1. ThIrPd2 in P4/mmm, spin-orbit: if heavy: the Boltzmann equation for a metal (on r²SCAN's electron-phonon coupling, with PBEsol's spin-orbit correction) phonon-limited resistivity at 300 K in r2SCAN, with any correction for spin-orbit coupling 20.58 μΩ cm, phonon-limited resistivity at 300 K along the best direction in r2SCAN, with any correction for spin-orbit coupling 17.14 μΩ cm, ratio of the highest to the lowest resistivity by direction in r2SCAN, with any correction for spin-orbit coupling 2.01, mean free path of electrons at 300 K in r2SCAN, with any correction for spin-orbit coupling 9.9 nm, Drude lifetime of the electrons at 300 K in r2SCAN, with any correction for spin-orbit coupling 14.2 fs, resistivity at 300 K of a square wire 8 nm wide in r2SCAN, with any correction for spin-orbit coupling 24.6 μΩ cm
2. Sr3PbO4 in I-43m, (100)-oriented surface: r2SCAN meta-GGA surface energy 0.52 J/m²
3. K3Ni2SbO6 in P6_322: r²SCAN+U magnetic moment 0.00 μB per atom
4. Ga2GeS in I-42d: HSE06 hybrid DFT computed least direct gap 1.47 eV, density 4.55 g/cm³, energy above competing phases 20 meV/atom
5. Cs6TlMnO6 in P2_1/m: r2SCAN meta-GGA computed band gap 1.94 eV
6. ScTeSe4 in C2/m: the bands' velocities (r²SCAN, with PBEsol's spin-orbit correction) plasma energy in r2SCAN, with any correction for spin-orbit coupling 2.30 eV
7. Sc8Hf3TaN12 in P6_3/mmc, (10-10)-oriented surface: r2SCAN meta-GGA surface energy 3.01 J/m²
8. CsNiO2 in P-1, temperature: 300: r²SCAN+U share of the heat-carrying phonons' scattering that is by four-phonon collisions at 300 K by the Boltzmann equation in r2SCAN+U 7.0 %, free path beyond which half of the heat is carried at 300 K by the Boltzmann equation in r2SCAN+U 11.1 nm
9. Cs3CdGaTe4 in P2_12_12_1, temperature: 300, mass of: Te, mass: 32.1: Boltzmann equation in r²SCAN, with Te's mass set to 32.1 mean width of the phonons, as a share of their frequency, at 300 K by the Boltzmann equation in r2SCAN, with one element's mass changed 9.94 %
10. Ca7Ge2Bi2 in R-3m: r2SCAN meta-GGA magnetic moment 0.00 μB per atom
11. Zn3In8Sn3N14 in P21: HSE06 hybrid DFT computed band gap 0.97 eV
12. Mg2CuAgSb2 in I-4c2: r2SCAN meta-GGA energy above competing phases 49 meV/atom
13. LuB3O6 in Ibam: G₀W₀@r²SCAN (with r²SCAN's spin-orbit coupling added) computed least direct gap by G0W0 with spin-orbit coupling 8.45 eV, computed excess of the least direct gap over the band gap by G0W0 with spin-orbit coupling 0.46 eV
14. In4GaP5 in I-4: HSE06 hybrid DFT computed band gap 1.58 eV; vs experiment: Ga0.2In0.8P (alloy, F-43m): band gap 1.54 eV (single crystal, 300 K, direct, absorption)
15. LiGaAs in P-3m1, temperature: 300: r2SCAN meta-GGA lattice thermal conductivity in its best direction at 300 K by the Boltzmann equation in r2SCAN 8.70 W/(m K), mean lattice thermal conductivity with one isotope of each element at 300 K by the Boltzmann equation in r2SCAN 8.44 W/(m K), share of the heat-carrying phonons' scattering that is by four-phonon collisions at 300 K by the Boltzmann equation in r2SCAN 8.3 %, free path beyond which half of the heat is carried at 300 K by the Boltzmann equation in r2SCAN 78.9 nm, lattice thermal conductivity along a at 300 K by the Boltzmann equation in r2SCAN 8.23 W/(m K), lattice thermal conductivity along b at 300 K by the Boltzmann equation in r2SCAN 8.23 W/(m K)
16. Ga4(O2)F10 in C2/m, (010)-oriented surface: r²SCAN+rVV10 (remark: may be polar) surface energy 0.83 J/m²
17. Lu3GaSe2 in Immm: phonons alone in r²SCAN, at 300 K mean free path of electrons at 300 K in r2SCAN 16.2 nm
18. MoTeSe in P-3m1, temperature: 300: r²SCAN+rVV10 lattice thermal conductivity in its best direction at 300 K by the Boltzmann equation in r2SCAN 33.31 W/(m K), mean lattice thermal conductivity with one isotope of each element at 300 K by the Boltzmann equation in r2SCAN 24.59 W/(m K), share of the heat-carrying phonons' scattering that is by four-phonon collisions at 300 K by the Boltzmann equation in r2SCAN 2.1 %, free path beyond which half of the heat is carried at 300 K by the Boltzmann equation in r2SCAN 116.0 nm, lattice thermal conductivity along a at 300 K by the Boltzmann equation in r2SCAN 33.31 W/(m K), lattice thermal conductivity along b at 300 K by the Boltzmann equation in r2SCAN 33.31 W/(m K)
19. NaCa2ScO4 in Cmmm, temperature: 300, grain: 20: r2SCAN meta-GGA lattice thermal conductivity in its best direction at 300 K by the Boltzmann equation in r2SCAN 12.40 W/(m K), mean lattice thermal conductivity with one isotope of each element at 300 K by the Boltzmann equation in r2SCAN 10.53 W/(m K), share of the heat-carrying phonons' scattering that is by four-phonon collisions at 300 K by the Boltzmann equation in r2SCAN 10.4 %, free path beyond which half of the heat is carried at 300 K by the Boltzmann equation in r2SCAN 38.1 nm, lattice thermal conductivity along a at 300 K by the Boltzmann equation in r2SCAN 9.71 W/(m K), lattice thermal conductivity along b at 300 K by the Boltzmann equation in r2SCAN 9.30 W/(m K)
20. LaSbTe in Pnma: r²SCAN+rVV10 computed band gap 0.00 eV
21. Zn2Ni2PdPtO8 in P2221: r²SCAN+U volume 10.8 Å³ per atom
22. Li2Zn4O5 in I-4: HSE06 hybrid DFT computed least direct gap 3.26 eV
23. V2Si2O7 in P-31m: r²SCAN+U density 3.32 g/cm³, energy above competing phases 28 meV/atom
24. NaLiBeF4 in Pnma: r2SCAN meta-GGA volume 10.8 Å³ per atom
25. Bi4O4SeCl2 in I4/mmm: Meep, on r²SCAN with the gap of HSE06 wire-grid extinction ratio at 248 nm 44.9 dB, wire-grid transmittance at 248 nm 36 %
26. LiMg2NTe in P4/mmm: Meep, on r²SCAN with the gap of HSE06 efficiency of a flat lens's zone at 633 nm 72 %
27. ZnSnO2F2 in Pmmm: r2SCAN meta-GGA magnetic moment 0.00 μB per atom
28. U8VMo2Tc in Imm2: r²SCAN+rVV10 formation energy -0.03 eV per atom
29. Li2S in P6_3/mmc, (11-26)-oriented surface: r²SCAN+rVV10 ionization energy 4.58 eV
30. Ti3BeB5 in Pmma: r2SCAN meta-GGA formation energy -0.95 eV per atom
31. MnBeB3 in P2/m: r2SCAN meta-GGA computed band gap 0.00 eV
32. CsTi4Ge4Te4 in Cmmm, spin-orbit: if heavy: the Boltzmann equation for a metal (r²SCAN, scaled by Ziman's formula, with PBEsol's spin-orbit correction) phonon-limited resistivity at 77 K by Ziman's formula in r2SCAN, with any correction for spin-orbit coupling 3.64 μΩ cm